When ZnAlSbTe [R3m] is calculated with a model fitted to full electron-phonon transport (PBEsol, on bands fitted to HSE06's, with spin-orbit coupling), the best power factor with electrons, as a mean over directions, by a model fitted to full matrix elements is 12 μW/(cm K²). We ran a model fitted to full electron-phonon transport (PBEsol, on bands fitted to HSE06's) on hexagonal AlScCO [P6₃mc] and found that its best power factor with electrons, as a mean over directions, by a model fitted to full matrix elements is 24 μW/(cm K²). When 2H-molybdenum(IV) sulfide [P6₃/mmc] is calculated with a model fitted to full electron-phonon transport (PBEsol, on bands fitted to HSE06's, with spin-orbit coupling), the best power factor with electrons, as a mean over directions, by a model fitted to full matrix elements is 60 μW/(cm K²). When tetragonal Cd₂SeS [I-42d] (carriers: both) is calculated with a model fitted to full electron-phonon transport (PBEsol, on bands fitted to HSE06's), the best power factor with electrons, as a mean over directions, by a model fitted to full matrix elements is 4.7 μW/(cm K²). We ran a model fitted to full electron-phonon transport (PBEsol, on bands fitted to HSE06's) on tetragonal Zn₄O₃S [I-42m] and found that its best power factor with electrons, as a mean over directions, by a model fitted to full matrix elements is 5.3 μW/(cm K²). When cristobalite-type BAsO4 [I-4] is calculated with a model fitted to full electron-phonon transport (PBEsol, on bands fitted to HSE06's), the best power factor with electrons, as a mean over directions, by a model fitted to full matrix elements is 4.8 μW/(cm K²). When chalcopyrite LiGaTe2 [I-42d] is calculated with a model fitted to full electron-phonon transport (PBEsol, on bands fitted to HSE06's, with spin-orbit coupling), the best power factor with electrons, as a mean over directions, by a model fitted to full matrix elements is 4.6 μW/(cm K²). We ran a model fitted to full electron-phonon transport (PBEsol, on bands fitted to HSE06's, with spin-orbit coupling) on B20 ruthenium monosilicide and found that its best power factor with electrons, as a mean over directions, by a model fitted to full matrix elements is 37 μW/(cm K²). We ran a model fitted to full electron-phonon transport (PBEsol, on bands fitted to HSE06's) on tetragonal Al₂GeSe [I-42d] and found that its best power factor with electrons, as a mean over directions, by a model fitted to full matrix elements is 15 μW/(cm K²). We ran a model fitted to full electron-phonon transport (PBEsol, on bands fitted to HSE06's) on 3R-copper(I) aluminate and found that its best power factor with electrons, as a mean over directions, by a model fitted to full matrix elements is 11 μW/(cm K²). When orthorhombic CuK₂P [Cmcm] is calculated with a model fitted to full electron-phonon transport (PBEsol, on bands fitted to HSE06's), the best power factor with electrons, as a mean over directions, by a model fitted to full matrix elements is 4.0 μW/(cm K²).